When a free-standing (010) film of 6 cation layers cut from monoclinic (P21/c) Hf0.5Zr0.5O2 (Hf and Zr in alternate planes, with 1 × (O replaced by 2 Cl) on each face per 27 Å² cell) is calculated with r2SCAN+rVV10 (remark: not checked against measurements; the k-mesh can miss a band edge), the higher of the two faces' vacuum levels minus the valence band edge energy is 7.81 eV, the E_vac − E_VBM at the surface with the lower E_vac is 7.41 eV, the E_vac − E_CBM at the surface with the higher vacuum level is 4.27 eV, the electron affinity of the surface with the lower vacuum level is 3.86 eV and the calculated band gap Eg (counting any surface states) is 3.5 eV.
We ran HSE06 on r2SCAN+rVV10 geometries on a T-phase (P42/nmc) ZrO2 (112) film with 8 layers of metal ions and vacuum on both sides (hkl relative to a 3.6 Å × 3.6 Å × 5.2 Å cell, unpassivated) (remark: not checked against measurements; it may have no barrier to the lower form; only metastable; the k-mesh can miss a band edge) and found that its two-surface average ionization energy (IE) is 6.25 eV, its average electron affinity (EA) of the top and bottom surfaces is 1.29 eV and its calculated band gap Eg (counting any surface states) is 5.0 eV.
We ran one-shot HSE06 on r2SCAN+rVV10 orbitals and geometries on a freestanding HfO2 membrane with (100) faces and 6 cation layers, derived from the centrosymmetric Pbcn polymorph (indexed with a = 4.9 Å, b = 5.7 Å, c = 5.2 Å, coverage of 1 H2O per 30 Å² on each surface) (remark: this method missed its lab check; sensitive to the arrangement of H; the k-mesh can miss a band edge) and found that its E_vac − E_VBM(bulk) averaged over both surfaces is 8.26 eV.